Simulation summary

Crystal; Space group; Case; Functional; Remark; top zone-centre optical mode [cm-1]; experiment
NbTaS3Se; P3m1; -; r²SCAN+rVV10; without LO-TO splitting; 386; -
In3Al2PSb4; R3m; -; PBEsol; without LO-TO splitting; 409; -
barium magnesium bismuth oxide Ba2Mg2Bi2O; P6_3/mmc; -; PBEsol; without LO-TO splitting; 633; -
Y-Zn-Ag compound YZn4Ag; F-43m; -; PET-OMat-S (machine-learned potential); without LO-TO splitting; 228; -
InGaPBi; P3m1; -; WC; without LO-TO splitting; 323; -
paramontroseite VO2; -; +1.2% biaxial strain in the (010) plane; PBEsol; without LO-TO splitting; 634; unstrained VO2 (low-temperature phase, P21/c): highest zone-centre phonon = 710 cm⁻¹ (infrared-active, E perpendicular to a_m, infrared spectroscopy)
Hf-Ti-Cr compound HfTi2Cr; Immm; -; MACE-MPA-0 (machine-learned potential); without LO-TO splitting; 185; -
tetragonal ZrOS; P4/nmm; -; PET-OMAD-S (machine-learned potential); without LO-TO splitting; 567; -
CsBrF2; Pnnm; -; r2SCAN; without LO-TO splitting; 449; -
Cd3MgS2Te2; P3m1; at 6 GPa; r2SCAN; without LO-TO splitting; 412; -
cesium silver gold telluride Cs2AgAuTe2; P-6m2; +0.5% uniaxial strain along [0001]; BEEF-vdW; without LO-TO splitting; 116; -
BaPbSe2; P63/mmc; on the lattice of BaCaSe2; r2SCAN; without LO-TO splitting; 182; -